1. CoPdAs$_6$ (C2/m): MACE-MPA-0 (machine-learned potential) (remark: without LO-TO splitting) highest Γ-point phonon frequency 266 cm-1
2. yttrium monocarbide (C2/m), (0 1 0) surface, 7.0 Å film: HSE12s (remark: doubtful: it includes the strain energy of another functional's geometry) γ$_{surf}$ 1.4 J m⁻²
3. BaAgZn$_2$ (R3m), neutral Zn-on-Ag antisite (ZnAg), 32-atom cell: optB88-vdW electronic density of states near the Fermi level (within about 0.4 eV) 0.613 states/eV per atom
4. ordered AlP$_{0.5}$As$_{0.5}$ (I$\bar{4}$2d): MACE-MPA-0 (machine-learned potential) elastic modulus C$_{44}$ 56.39 GPa, Poisson's ratio ν$_H$ in the Hill approximation 0.304, Vickers hardness H$_V$ from an empirical formula 6.250 GPa, polycrystalline longitudinal sound velocity 6.973 km s⁻¹, isotropic aggregate V$_S$ 3.700 km s⁻¹, θ$_D$^el 439.7 K
5. Co$_3$Ni$_2$AgAl$_{15}$ (Cm): r2SCAN electronic density of states near the Fermi level (within about 0.4 eV) 0.383 states/eV per atom, spin polarization near the Fermi level -13.57 %, largest atomic spin magnetic moment 0.964 μB
6. KNaPdAs2 (Cmcm): MACE-MPA-0 (machine-learned potential) average volume per atom 25 Å3/atom
7. strontium dialuminate (C2/c), Te at the Al position (TeAl) (site 1 of 2), 1 in 8: r2SCAN+D3(BJ)-ATM (remark: doubtful) calculated largest eigenvalue gap in the neighborhood of the Fermi level 1.448 eV; vs experimental value: SrAl4O7 (C2/c): optical gap = 5.11 eV (powder, doped with 15% Dy3+, combustion synthesis, UV absorption)
8. Cr$_3$Rh$_4$ (C2/m), (0 0 1) surface, 11.6 Å film: PBEsol electronic density of states near the Fermi level (within about 0.2 eV) 1.301 states/eV per atom
9. Ba$_3$SiO (Pnma), (0 0 1) surface, 14.8 Å film: SG4 conduction band minimum below the vacuum level 1.3 eV
10. Sr2Mo3WS12 (C2): PET-OMAD-S (machine-learned potential) enthalpy of formation -0.9 eV per atom
11. zirconium tritelluride (P2$_1$/m), 2D sheet, 1 layer: HSE06+D3(BJ) (remark: doubtful) workfunction 5.0 eV
12. TaW$_2$Mo (Immm), (0 1 0) surface, 8.9 Å film: r2SCAN+SOC γ$_{surf}$ 3.3 J m⁻²
13. Ti$_6$WIr$_5$ (Cmmm): PBEsol (remark: without LO-TO splitting) highest Γ-point phonon frequency 318 cm-1
14. LaRuSi2 (P21/m), Au substituting for Ru, 1 in 8: r2SCAN+SOC electronic density of states near the Fermi level (within about 0.4 eV) 0.375 states/eV per atom
15. ScRuGa$_5$ (P4/mmm), Ta at the Sc position (TaSc), 1 in 4: r2SCAN substitutional energy 2.0 eV
16. SrMg$_9$Pd$_3$ (P$\bar{1}$), neutral Pd vacancy (VPd) (next to 10 Mg), 26-atom cell, from the pure elements: PET-OMat-S (machine-learned potential) formation energy 2.2 eV
17. ordered Ga$_{0.375}$Al$_{0.625}$As$_{0.75}$Sb$_{0.25}$ (Cm), Sn at the Sb position (SnSb) (next to 3 Al and 1 Ga), 1 in 6: PBEsol substitutional energy 0.9 eV
18. Zr$_2$RhAu$_6$ (C2/m), (1 0 0) surface, 12.0 Å film: LDA calculated band gap E$_g$ 0.0 eV
19. Y$_2$Pt$_2$Sn (P4/mbm): PBEsol elastic modulus C$_{33}$ 149.3 GPa, elastic modulus C$_{44}$ 52.11 GPa, Poisson's ratio ν$_H$ in the Hill approximation 0.335, polycrystalline longitudinal sound velocity 3.979 km s⁻¹, isotropic aggregate V$_S$ 1.985 km s⁻¹, θ$_D$^el 239.0 K
20. Cs$_3$Rb$_2$AuBi$_2$ (R$\bar{3}$m): PBEsol bulk modulus K 14 GPa
21. MnCo$_5$Ga$_2$ (I4/mmm), (1 0 0) surface, 8.0 Å film: HSE06 calculated band gap E$_g$ 0.0 eV
22. Mo$_3$Ag (Cmmm), (0 1 0) surface, 4.3 Å film: r2SCAN γ$_{surf}$ 2.1 J m⁻²
23. ordered ZnSiP$_{0.5}$SbAs$_{0.5}$ (C2): PBEsol polycrystalline longitudinal sound velocity 4.985 km s⁻¹, isotropic aggregate V$_S$ 2.830 km s⁻¹, θ$_D$^el 327.4 K
24. lead sesquioxide (Pnma), (0 0 1) surface, 11.7 Å film: r2SCAN+rVV10 (remark: doubtful: the cells may differ in a second way, such as a distortion that only some of them made, so their differences needn't come from the stated change) ionization potential 5.1 eV
25. VW$_3$Cr$_4$ (P4/mmm), (1 1 0) surface, 6.3 Å film: HSE06 calculated band gap E$_g$ 0.0 eV
26. LaY2RhPd2Sn3 (Amm2), (010) surface, 12.9 Å film: HSE06 workfunction 3.2 eV
27. CuAl6 (I4/mmm), Co substituting for Cu, 1 in 5: PBEsol electronic density of states near the Fermi level (within about 0.4 eV) 0.343 states/eV per atom
28. Mn$_4$CoNi$_{15}$ (P4/mmm): LDA electronic density of states near the Fermi level (within about 0.4 eV) 1.291 states/eV per atom, spin polarization near the Fermi level -3.29 %, largest atomic spin magnetic moment 3.056 μB
29. Mg$_4$CuZn (I422), (1 0 0) surface, 16.4 Å film: PET-MAD-S 1.6 (machine-learned potential) γ$_{surf}$ 1.1 J m⁻²
30. Y$_2$GaTe (Cmcm): PBEsol (remark: without LO-TO splitting) highest Γ-point phonon frequency 187 cm-1
31. Nb$_2$Sn$_3$S$_6$Se$_4$ (P1), Ta at the Sn position (TaSn) (next to 4 S and 2 Se), 1 in 6: rVV10 (remark: doubtful: it relaxed to a cell whose proportions differ from the given one's by over 8%) substitutional energy -1.6 eV
32. NbRu$_5$Si$_4$ (P4/mmm): r2SCAN average volume per atom 13 Å3/atom